r2SCAN+D3(BJ) gives Hf3Se5Te in R3 a lattice constant a of 6.549 angstrom, a lattice constant c of 19.08 angstrom, a crystal density of 7.436 g cm⁻³ and a ⟨d$_{NN}$⟩ of 2.683 angstrom.
vdW-DF2 predicts that MnPtCuAl in F$\bar{4}$3m (spins up-up-down-down) has a density of states within about 0.4 eV of the Fermi energy of 0.582 states/eV per atom and a largest single-site spin moment (m$_{max}$) of 3.568 μ_B.